First-principles data

Crystal & Case & Method & Remark & Result \\
\hline
amorphous indium-zinc oxide (1:5 In:Zn) & O atom (of a hydroxyl; neighbours Zn at 1.95 Å (which has 4 O), Zn at 2.07 Å (4 O), Zn at 2.17 Å (4 O); H at 1.011 Å; 1.01 Å from the defect) at interstitial H (charge +1; as a hydroxyl; nearest metals Zn at 2.3 Å, Zn at 2.4 Å, Zn at 2.8 Å, Zn at 2.8 Å and Zn at 2.8 Å), 1 eV broadening, energies calibrated against the measured ZnO peak & r2SCAN with half a core hole & such values missed their lab check; a learned potential made the glass & onset of the O K-edge absorption (where the cross-section reaches 0.25 Mb) 533.32 eV; centroid of the O K-edge absorption (over 528 to 548 eV) 540.15 eV; peak energy of the O K-edge absorption (1st of 2 peaks) 535.5 eV; peak energy of the O K-edge absorption (2nd of 2 peaks) 540.2 eV \\
amorphous oxide with a metal composition of In:Ga:Zn = 2:1:1 & mean spectrum of 8 random O atoms, non-defective cell, melt-quench realization 7, spectrum broadened by 1 eV, photon energies calibrated using the experimental ZnO peak & r2SCAN with half a core hole & such values missed their lab check; a learned potential made the glass & onset of the O K-edge absorption (where the cross-section reaches 0.25 Mb) 531.76 eV; centroid of the O K-edge absorption (over 528 to 548 eV) 538.69 eV; peak energy of the O K-edge absorption (the only peak) 538.1 eV \\
amorphous indium-gallium oxide (2:1 In:Ga) & O atom (neighbours Ga at 1.88 Å (which has 5 O), Ga at 1.98 Å (6 O), In at 2.18 Å (5 O), In at 2.50 Å (4 O); 2.75 Å from the defect) at an O vacancy (charge 0; the missing O was bonded to 4 In; nearest metals In at 1.6 Å, In at 2.2 Å, In at 2.2 Å, In at 2.6 Å and In at 3.6 Å), 1 eV broadening, energies calibrated against the measured ZnO peak & r2SCAN with a full core hole & such values missed their lab check; a learned potential made the glass & onset of the O K-edge absorption (where the cross-section reaches 0.25 Mb) 531.68 eV; centroid of the O K-edge absorption (over 528 to 548 eV) 538.80 eV; peak energy of the O K-edge absorption (1st of 2 peaks) 535.0 eV; peak energy of the O K-edge absorption (2nd of 2 peaks) 541.6 eV \\
low-density non-crystalline InGaZnO4 (mass density 4.75 g/cm³) & O atom (neighbours Ga at 1.84 Å (which has 4 O), Zn at 1.91 Å (4 O), In at 2.00 Å (5 O)), non-defective cell, melt-quench realization 7, spectrum broadened by 1 eV, photon energies calibrated using the experimental ZnO peak & LAK with a full core hole on r2SCAN geometries & such values missed their lab check; a learned potential made the glass & onset of the O K-edge absorption (where the cross-section reaches 0.25 Mb) 531.72 eV; centroid of the O K-edge absorption (over 528 to 548 eV) 538.56 eV; peak energy of the O K-edge absorption (1st of 3 peaks) 535.0 eV; peak energy of the O K-edge absorption (2nd of 3 peaks) 536.5 eV; peak energy of the O K-edge absorption (3rd of 3 peaks) 538.4 eV \\